{"compound": "PtO", "space_group": "P42/mmc", "method": "rSCAN", "density of states within about 0.4 eV of the Fermi energy [states/eV per atom]": 0.213}
{"compound": "ReSn4", "space_group": "I4/mmm", "method": "HSE06", "density of states within about 0.4 eV of the Fermi energy [states/eV per atom]": 0.239, "highest Γ-point phonon frequency of the simulation cell [cm⁻¹]": 200.1}
{"compound": "TaZr₃Si₄Te₄", "space_group": "I4mm, No. 107", "method": "r2SCAN+D3(BJ)", "density of states within about 0.4 eV of the Fermi energy [states/eV per atom]": 0.272, "highest Γ-point phonon frequency of the simulation cell [cm⁻¹]": 368.4}
{"compound": "InNbHf₂", "space_group": "Cmmm, No. 65", "method": "PBEsol", "density of states within about 0.4 eV of the Fermi energy [states/eV per atom]": 0.968, "highest Γ-point phonon frequency of the simulation cell [cm⁻¹]": 180.5}
{"compound": "Ti₅Sc", "space_group": "P6̄2m, No. 189", "method": "HSE03", "density of states within about 0.4 eV of the Fermi energy [states/eV per atom]": 0.758}
{"compound": "Co₄Zr₃Ge₄", "space_group": "Immm, No. 71", "method": "PBEsol", "density of states within about 0.4 eV of the Fermi energy [states/eV per atom]": 0.740, "Hill-averaged shear modulus G_H [GPa]": 94.83, "polycrystalline Young's modulus (Hill) [GPa]": 242.2, "Hill-averaged Poisson ratio": 0.277, "longitudinal wave speed c_L in a polycrystal [km/s]": 6.078, "polycrystalline shear wave velocity [km/s]": 3.376}
{"compound": "InAuNiPd", "space_group": "P1̄, No. 2", "method": "HSE06", "remark": "doubtful: the average over energy may be far from the value at the Fermi level itself, and can even change the other way", "density of states within about 0.4 eV of the Fermi energy [states/eV per atom]": 0.214}
{"compound": "AlIn₅N₃P₃", "space_group": "P3m1, No. 156", "system": "sheared by +1.8% between the [0001] and [11̄00] axes", "method": "r²SCAN", "density of states within about 0.4 eV of the Fermi energy [states/eV per atom]": 0.053, "strain energy per atom [meV per atom]": 0.641, "shear component of the stress tensor [GPa]": 0.587}
{"compound": "TaNbMo8", "space_group": "P-1", "method": "r2SCAN+SOC", "density of states within about 0.4 eV of the Fermi energy [states/eV per atom]": 0.481, "formation energy referenced to the I4/m phases of TaMo₄ and NbMo₄ [meV per atom]": 0.082}
{"compound": "Ti₆Zr₃CN₂", "space_group": "C2/m, No. 12", "method": "PBEsol", "density of states within about 0.4 eV of the Fermi energy [states/eV per atom]": 0.718, "Hill-averaged shear modulus G_H [GPa]": 84.35, "polycrystalline Young's modulus (Hill) [GPa]": 211.6, "highest Γ-point phonon frequency of the simulation cell [cm⁻¹]": 675.7, "formation energy referenced to the Cmmm phases of ZrTi₂N and ZrTi₂C [meV per atom]": -3.220, "Hill-averaged Poisson ratio": 0.254}
{"compound": "Cu₆Ag₂PtIr", "space_group": "Pm, No. 6", "method": "vdW-DF-cx", "density of states within about 0.4 eV of the Fermi energy [states/eV per atom]": 0.436}
{"compound": "tetragonal GeAs", "method": "LDA", "density of states within about 0.4 eV of the Fermi energy [states/eV per atom]": 0.269}
{"compound": "TaVCu6Zn4", "space_group": "I4/mmm", "system": "+1.2% shear strain between [110] and [001]", "method": "HISS", "remark": "doubtful: it relaxed to a cell whose proportions differ from the given one's by over 8%", "density of states within about 0.4 eV of the Fermi energy [states/eV per atom]": 0.314, "strain energy per atom [meV per atom]": 0.628, "shear component of the stress tensor [GPa]": 1.285}
{"compound": "CoYGe", "space_group": "P4/nmm, No. 129", "method": "LDA", "density of states within about 0.4 eV of the Fermi energy [states/eV per atom]": 0.934}
{"compound": "PdBaGe₃", "space_group": "Fmm2, No. 42", "method": "SCAN+rVV10", "density of states within about 0.4 eV of the Fermi energy [states/eV per atom]": 0.328}
{"compound": "Al₆In₂AgZn", "space_group": "Amm2, No. 38", "method": "PBEsol", "density of states within about 0.4 eV of the Fermi energy [states/eV per atom]": 0.341, "Hill-averaged shear modulus G_H [GPa]": 25.91, "polycrystalline Young's modulus (Hill) [GPa]": 68.94, "highest Γ-point phonon frequency of the simulation cell [cm⁻¹]": 365.6, "formation energy referenced to the Cm phases of ZnInAl₃ and AgInAl₃ [meV per atom]": -1.014, "Hill-averaged Poisson ratio": 0.331}
{"compound": "Nb₄TeS", "space_group": "Imma, No. 74", "method": "OFR2", "density of states within about 0.4 eV of the Fermi energy [states/eV per atom]": 0.620}
{"compound": "CoMnYGe₂", "space_group": "F222, No. 22", "method": "LDA", "density of states within about 0.4 eV of the Fermi energy [states/eV per atom]": 0.897, "spin polarization near the Fermi level [%]": -17.75}
{"compound": "Pt₂B", "space_group": "Pnnm, No. 58", "method": "optPBE-vdW", "density of states within about 0.4 eV of the Fermi energy [states/eV per atom]": 0.307}
{"compound": "Hg2MnZnS2Se2", "space_group": "Cm", "method": "optB88-vdW", "remark": "not the ground state", "density of states within about 0.4 eV of the Fermi energy [states/eV per atom]": 0.054, "spin polarization near the Fermi level [%]": 85.49, "largest single-site spin moment (m_max) [Bohr magnetons]": 4.248}
{"compound": "TlPt₃", "space_group": "Pm3̄m, No. 221", "method": "optPBE-vdW", "density of states within about 0.4 eV of the Fermi energy [states/eV per atom]": 0.791, "Hill-averaged shear modulus G_H [GPa]": 44.11, "polycrystalline Young's modulus (Hill) [GPa]": 121.9, "highest Γ-point phonon frequency of the simulation cell [cm⁻¹]": 157.1, "Hill-averaged Poisson ratio": 0.381, "longitudinal wave speed c_L in a polycrystal [km/s]": 3.504}
{"compound": "Pd₃Zn₆Ir₂Ru", "space_group": "Cmmm, No. 65", "method": "LDA", "density of states within about 0.4 eV of the Fermi energy [states/eV per atom]": 0.567}
{"compound": "LaIrGa3", "space_group": "Fmm2", "method": "LDA", "density of states within about 0.4 eV of the Fermi energy [states/eV per atom]": 0.555}
{"compound": "AuAg₅Hf₆", "space_group": "Cmm2, No. 35", "method": "vdW-DF-cx", "density of states within about 0.4 eV of the Fermi energy [states/eV per atom]": 0.509}